Q: What does r2SCAN give for In2GaP3 (I-4m2) (under -1% of biaxial strain in the (001) plane (on the ordered crystal's own axes))?
A: The theoretical largest eigenvalue gap in the neighborhood of the Fermi level is 1.322 eV and the theoretical E_LUMO − E_HOMO is 1.322 eV.

Task: estimate the PBEsol result for substitutional Si in a sheet of C (substitution level 1/32) (remark: doubtful).
Answer: ΔE_sub 3.99 eV

Experimentally, bulk BrRb (rocksalt, Fm-3m) has a band gap of 7.4 eV.
Task: estimate the PBE0@PBE result for rock-salt BrRb(1 1 0) surface (4.8 Å thick).
Answer: theoretical minimum vertical band gap 5.921 eV

Task: estimate the LDA result for GeNi2SiTi2(1 0 0) surface (#31) (5.5 Å thick).
Answer: workfunction 4.78 eV

Task: estimate the PET-OMat-S (machine-learned potential) result for FeMnNi2 (#123).
Answer: E_form -0.03 eV/atom

Task: estimate the PBE result for a thin (11-20)-oriented layer of CoNiSi4 (roughly 9 Å in thickness, a {110} face of the cubic parent, outermost cobalt substituted with iridium).
Answer: DOS within ~0.2 eV of E_F 0.336 states/eV per atom

Task: estimate the PBE+D3(BJ) result for a sheet of HfSSe (P21/m) (1 layer).
Answer: hole effective mass m_h* harmonically averaged over directions 0.208 m_0

Q: What does PBE+D3(BJ) give for BrIKRb(1 1 0) surface (#123) (14.1 Å thick)?
A: The surface formation energy is 0.18 J/m2.

Experimentally, FeAsS (P21/c) has a band gap of 0.78 eV.
Q: What does PBE give for FeAsS (P21/c)?
A: The theoretical energy band gap is 0.80 eV.

Q: What does r2SCAN give for the (001) surface of Pd4Se (P-421c) (8.5 Å film)?
A: The DOS within ~0.2 eV of E_F is 0.707 states/eV per atom.

Q: What does PBEsol give for neutral P on the Al site in AlGaP2 (#156) (relative to the pure elements, supercell of 36 atoms)?
A: The defect formation enthalpy ΔH_f is 2.76 eV.

Task: estimate the PBEsol result for a thin (11-20)-oriented layer of CSTa2 (thickness t ≈ 8 Å (ordered-cell indices), N substitution at the outermost C sites).
Answer: workfunction 3.99 eV

Task: estimate the PBEsol result for neutral In on the Mn site in In2MnO4 (#227) (28 atoms per supercell) (remark: doubtful: the moment doesn't fit the electron count, so bands are partly filled on this k-mesh).
Answer: total spin moment m_s of the cell 5.153 μ_B and largest atomic spin magnetic moment 4.372 μ_B

Q: What does PBE+D3 give for a neutral Sb vacancy in a sheet of BiSbS3 (20-atom cell) (remark: doubtful: the moment doesn't fit the electron count, so bands are partly filled on this k-mesh)?
A: The theoretical largest eigenvalue gap in the neighborhood of the Fermi level is 0.494 eV and the theoretical E_LUMO − E_HOMO is 0.000 eV.

Experimentally, the (001) surface of Ag (Fm-3m) has a work function of 4.64 eV (fcc, single crystal, (001) face).
Q: What does revPBE give for the (001) surface of Ag (Fm-3m) (10.3 Å film)?
A: The workfunction is 4.02 eV.

Task: estimate the PBE result for a neutral Cd-on-Zn antisite in CdZnS2 (P-4m2) (32-atom cell, from the pure elements).
Answer: defect formation enthalpy ΔH_f 0.33 eV

Task: estimate the PBE+D3(BJ) result for Cl3F5I3Sb (#1) (remark: doubtful).
Answer: hole effective mass m_h* harmonically averaged over directions 4.703 m_0

Q: What does PBEsol give for C2NNb6 (#149)?
A: The DOS within ~0.4 eV of E_F is 0.403 states/eV per atom and the ΔE_mix vs. P-31m Nb2N and P-31m Nb2C is -12.34 meV per atom.

Task: estimate the SevenNet-l3i5 (machine-learned potential) result for HfN8Pb2Si3 (#6).
Answer: highest zone-center phonon frequency of the computed cell 919.6 cm-1

Task: estimate the LDA result for Hf3N4Zr(11-20) surface (#166) (6.4 Å thick).
Answer: workfunction 3.23 eV

Task: estimate the PBE+D3(BJ) result for the neutral Li vacancy in B2C4Li (#65) (28 atoms per supercell).
Answer: DOS within ~0.4 eV of E_F 0.222 states/eV per atom

Task: estimate the r2SCAN result for AgCu2Sn(1 0 0) surface (#31) (4.4 Å thick).
Answer: workfunction 4.62 eV

Task: estimate the WC result for S at the I position (4-fold site) in CsI3Pb (#140) (doped with 16.7% sulfur) (remark: doubtful).
Answer: total spin moment m_s of the cell 0.000 μ_B and largest atomic spin magnetic moment 0.000 μ_B

Task: estimate the SevenNet-l3i5 (machine-learned potential) result for AuBi2CuFe2(0 0 1) surface (#115) (22.7 Å thick).
Answer: surface formation energy 0.48 J/m2